Compound  Case  Method  Remark  Result
hydrogen-terminated Si(001)-2×1 surface  reaction SnCl4(g) + H* → SnCl3* + HCl(g) (exchange with a surface group; the two bonds swap partners) at a surface Ge atom next to Ge, 2.36 nm² cell  r2SCAN+rVV10  other bonds change too  zero-point energy correction to the activation energy from the adsorbed state -0.06 eV; zero-point energy correction to the transition-state energy relative to the separated reactants -0.04 eV; difference in zero-point energy between the separated products and the separated reactants (products minus reactants) -0.04 eV
H-covered Si(111) with one adatom bound to each topmost Si  etch step (*Si)GeHF2 + HF(g) + H2O(g) → *SiH + GeHF3(g) + H2O(g) (HF breaking the last Ge-Si back bond, with H2O as the proton's relay), 1.15 nm² cell  r2SCAN+rVV10  -  ZPE correction to the activation energy from the adsorbed state -0.11 eV; ZPE correction to the transition-state energy relative to the separated reactants 0.06 eV; zero-point contribution to the pre-reaction co-adsorption energy of the two molecules 0.17 eV; zero-point correction ΔE_ZPE to the energy of reaction from isolated reactants to isolated products 0.01 eV
hydrogen-passivated (2×1) reconstruction of the germanium (001) surface, outside the reaction site  reaction Br* + H* → HBr(g) (recombinative desorption) at the two atoms of one dimer (Ge-Br and Ge-H), 2.56 nm² cell  r2SCAN+rVV10  the saddle may be that of another motion  ZPE contribution to the activation energy -0.04 eV
α-cristobalite SiO2(101) at a single-silanol coverage of 4.9 groups/nm²  etch step (*CH2)2(*O)SiF + HCl(g) → (*CH2)2SiClF + *OH (HCl breaking the Si-O back bond; CH2 in place of two of the site's O neighbours), 1.63 nm² cell  r2SCAN+rVV10  the saddle covers only a later part of the step; the saddle covers only part of the step  ZPE correction to the activation energy from the adsorbed state 0.08 eV; ZPE correction to the transition-state energy relative to the separated reactants 0.14 eV